{"formula": "MnAuFeO₄", "sg": "Pnma", "xc": "PBE+U", "net spin moment [Bohr magnetons per atom]": 1.14}